ordered Hf$_{0.5}$Ti$_{0.5}$O$_{2}$(110) slab (C2/m), 10.9 Å thick film / GGA-PBEsol / average distance from each atom to its closest neighbor 1.896 Å / z$_{max}$ − z$_{min}$ of the slab's atomic positions 9.594 Å / minimum nearest-neighbour distance 1.782 Å
TiNbN$_{2}$(11$\bar{2}$0) slab (P$\bar{6}$m2), 5.9 Å thick film / GGA-PBE / DOS near E$_{F}$ (about ±0.2 eV) 0.629 states/eV per atom
PbSn4SeTe4 (I4/mmm) / GGA-PBE / c$_{33}$ 118.5 GPa / c$_{44}$ 16.33 GPa / ν$_{VRH}$ 0.245
MoPt2-type VNi$_{2}$ / GGA-PBE / DOS near E$_{F}$ (about ±0.2 eV) 0.850 states/eV per atom / mean Fermi speed 3.518 10⁵ m/s
MnP-type NiSi (Pnma), (100) surface, 5.2 Å film / GGA-PBE / work function 4.90 eV; vs measured: NiSi (Pnma): work function 4.84 eV (approximate value)
wurtzite GaAs (P63mc), (11-20) surface, 6.0 Å film / PW91 / EA 4.44 eV; vs measured: GaAs (cubic, F-43m): electron affinity 4.07 eV
γ-stannous fluoride(001) slab (P4$_{1}$2$_{1}$2), 8.2 Å thick film / r²SCAN / calculated minimum vertical band gap 4.610 eV
Sn2NBr, sheet / HSEsol / VBM depth below vacuum 5.80 eV
ordered In$_{0.5}$Al$_{0.5}$N(11$\bar{2}$0) slab (R3m), 5.0 Å thick film / LAK / VBM depth below vacuum 5.12 eV
aluminum monoselenide (C2/m), sheet, 1L nanosheet / HSE06@PBE / EA 3.18 eV
TaMoSSe$_{3}$ (P3m1) / PBE+D3(BJ) (remark: doubtful) / DOS near E$_{F}$ (about ±0.4 eV) 0.380 states/eV per atom
lithium iron arsenide (P4/nmm), neutral Li vacancy defect, supercell of 24 atoms / GGA-PBE / DOS near E$_{F}$ (about ±0.4 eV) 0.624 states/eV per atom / degree of spin polarisation around E$_{F}$ -32.31 % / total spin moment m$_{s}$ of the cell 3.107 μ_B / max. atomic spin moment m$_{s}$ 0.826 μ_B